{"formula": "cleavage of the B–O bond in the borosilicate glass model cluster B(OH)2-OSi(OH)3 by aqueous H3PO4", "case": "explicit solvation by 3 further H2O, 1 mol dm⁻³ etchant, by an associative mechanism", "xc": "PBE0-D3(BJ)/SMD//B3LYP-D4", "remark": "this method missed its lab check; the change with temperature is unreliable", "per-bond log10 TST rate (rate in s⁻¹) for 1 M etchant at T = 80 °C": 4.3, "per-bond log10 TST rate (rate in s⁻¹) for 1 M etchant at T = 160 °C": 3.8}